DFT results

Formula & Symmetry & Case & Theory & d(P–N) for the 4 closest N atoms [Å] & k_stretch(P–N) for the 4 nearest N atoms [eV/Å²] \\
\hline
BN & F-43m, no. 216 & phosphorus-on-boron substitution, q = +2 & DFT (PBEsol) & 1.63 & 24.1 \\